First-principles data

surface reaction NH_ads + O_ads → OH_ads + N_ads on Ir(211) by rev-vdW-DF2 => N-H distance in the transition state (breaking bond) 1.29 Å, H-O distance in the transition state (forming bond) 1.21 Å, magnitude of the transition state's imaginary frequency (rigid slab) 1183 cm-1, net Bader charge on the adsorbate in the transition state -1.21 e, zero-point correction to the forward barrier -0.09 eV
reaction of adsorbed MoO(NH)Cl2 to form adsorbed MoO(HCl)NCl at the molybdenum/nitrogen-terminated (001) face of beta-phase Mo2N by rev-vdW-DF2 => N-H distance in the transition state (breaking bond) 1.66 Å, Cl-H distance in the transition state (forming bond) 1.38 Å, magnitude of the transition state's imaginary frequency (rigid slab) 84 cm-1, net Bader charge on the adsorbate in the transition state -1.26 e, zero-point correction to the forward barrier -0.12 eV
elementary step CH2NH* + * → CH2N* + H* on C54-TiSi2(111) with Si termination by rev-vdW-DF2 => N-H distance in the transition state (breaking bond) 1.57 Å, magnitude of the transition state's imaginary frequency (rigid slab) 1099 cm-1, net Bader charge on the adsorbate in the transition state -1.51 e, zero-point correction to the forward barrier -0.20 eV
dissociation of adsorbed NHNH into adsorbed NHN and H on the Hf/N-terminated HfN(100) surface by rev-vdW-DF2 (remark: the program warned about an electronic state) => N-H distance in the transition state (breaking bond) 1.61 Å, magnitude of the transition state's imaginary frequency (rigid slab) 898 cm-1, net Bader charge on the adsorbate in the transition state -1.21 e, zero-point correction to the forward barrier -0.17 eV
dissociation of adsorbed CH3C(C)NH2 into adsorbed CH3C(C)NH and H on Rh(111) by rev-vdW-DF2 => N-H distance in the transition state (breaking bond) 1.50 Å, magnitude of the transition state's imaginary frequency (rigid slab) 1260 cm-1, net Bader charge on the adsorbate in the transition state -0.32 e, zero-point correction to the forward barrier -0.26 eV
dissociation of adsorbed CH2NH into adsorbed CH2N and H on Ru(10-11) by rev-vdW-DF2 => N-H distance in the transition state (breaking bond) 1.49 Å, magnitude of the transition state's imaginary frequency (rigid slab) 1161 cm-1, net Bader charge on the adsorbate in the transition state -0.64 e, zero-point correction to the forward barrier -0.19 eV
NH2* + O* → NH* + OH* step on the (110) surface of Mo by rev-vdW-DF2 => N-H distance in the transition state (breaking bond) 1.39 Å, H-O distance in the transition state (forming bond) 1.22 Å, magnitude of the transition state's imaginary frequency (rigid slab) 1420 cm-1, net Bader charge on the adsorbate in the transition state -1.59 e, zero-point correction to the forward barrier -0.16 eV
dissociation of adsorbed Ti(NH2)I into adsorbed Ti(NH)I and H on the N/Ti-terminated TiN(100) surface by rev-vdW-DF2 (remark: the barrier may be too low, as DFT didn't follow the whole path) => N-H distance in the transition state (breaking bond) 1.41 Å, magnitude of the transition state's imaginary frequency (rigid slab) 1225 cm-1, net Bader charge on the adsorbate in the transition state -0.22 e, zero-point correction to the forward barrier -0.15 eV
the reaction Ta(CH3O)3(NH3)* → Ta(CH3O)3(NH2)* + H* on N-terminated ε-TaN(10-11) by rev-vdW-DF2 => N-H distance in the transition state (breaking bond) 1.35 Å, magnitude of the transition state's imaginary frequency (rigid slab) 1175 cm-1, net Bader charge on the adsorbate in the transition state -0.21 e, zero-point correction to the forward barrier -0.18 eV
reaction of adsorbed NH with adsorbed O to give adsorbed OH and adsorbed N on the Si-terminated (112) surface of tetragonal MoSi2 by rev-vdW-DF2 => N-H distance in the transition state (breaking bond) 1.24 Å, H-O distance in the transition state (forming bond) 1.36 Å, magnitude of the transition state's imaginary frequency (rigid slab) 1157 cm-1, net Bader charge on the adsorbate in the transition state -2.79 e, zero-point correction to the forward barrier -0.14 eV
dissociation of adsorbed NH3 into adsorbed NH2 and H on the Al/Rh-terminated RhAl(110) surface by rev-vdW-DF2 => N-H distance in the transition state (breaking bond) 1.64 Å, magnitude of the transition state's imaginary frequency (rigid slab) 671 cm-1, net Bader charge on the adsorbate in the transition state -0.53 e, zero-point correction to the forward barrier -0.25 eV